Simulation summary

Calculations on a defect pair of a Ga-site vacancy and a H interstitial in wurtzite gallium nitride (space group #186) (charge -1, spin 1/2, about C1 symmetry, nucleus: Ga with 4 N at 1.92 to 1.95 Å, 1.94 Å from the atom with the most spin) with r²SCAN on HSE06 geometries (remark: the isotropic part lacks core polarization; in a test radical the isotropic part was over 25% off the all-electron value) yield an isotropic hyperfine parameter a(⁶⁹Ga) of -97.0 MHz and a ⁶⁹Ga anisotropic hyperfine parameter b (A∥ = a + 2b) of 3.15 MHz.